{"compound": "gaseous Ni(MeCp)⁺", "system": "triplet, cation of: (methylcyclopentadienyl)nickel", "method": "ωB97X-D3(BJ)", "remark": "a ground state's spin is unsure", "zero-point energy [eV]": 3.073}
{"compound": "gaseous TiF4(AsH3)⁺", "system": "doublet, in loosely held pieces, cation of: (arsine)tetrafluorotitanium", "method": "ωB97X-D3(BJ)", "zero-point energy [eV]": 0.912}